With r²SCAN+rVV10, we obtain for As2 Pt1 Sr2 (space group Cmc21) a shear modulus of 28 GPa and a Young's modulus of 74 GPa.
With r²SCAN+rVV10, we obtain for copper chromium disulfide (CuCrS2) (space group P63mc) a shear modulus of 48 GPa and a Young's modulus of 125 GPa.